First-principles data

formula & system & method & remark & result \\
\hline
V_O + 2 H near the a-Al$_{2}$O$_{3}$/a-InGaZn$_{4}$O$_{7}$ interface & d$_{int}$ = 0.2 Å (in a-InGaZn$_{4}$O$_{7}$, from interface #2) & HISS & one site in one model; one charge is only metastable; includes a wider rearrangement of the stack; the same calculation in HSE06 missed its lab check & E$_{t}$ − E$_{v}$ (+2/+1), a-InGaZn$_{4}$O$_{7}$ 4.50 eV; E$_{t}$ − E$_{v}$ (+2/0), a-InGaZn$_{4}$O$_{7}$ 3.52 eV \\
O-vacancy defect near the interface of an amorphous HfO$_{2}$ film on amorphous InGaZn$_{4}$O$_{7}$ & d$_{int}$ = 1.8 Å (in a-InGaZn$_{4}$O$_{7}$, from interface #1) & r2SCAN & one site in one model; one charge is only metastable; the glass itself may hold the carrier; a lower structure may be missing; the same calculation in HSE06 missed its lab check & E$_{t}$ − E$_{v}$ (+2/0), a-InGaZn$_{4}$O$_{7}$ 2.11 eV \\